Computed values

crystal & space group & functional & E_form [eV atom⁻¹] \\
\hline
HgZn4SeTe4 & Cm & r²SCAN & -0.52 \\
WCo7 & Fm-3m & r²SCAN & 0.15 \\
KAcCl4 & Fd-3m & MACE-MPA-0 (machine-learned potential) & -2.40 \\
Cs2GeCl5Br & I4mm & PET-OMAD-S (machine-learned potential) & -1.45 \\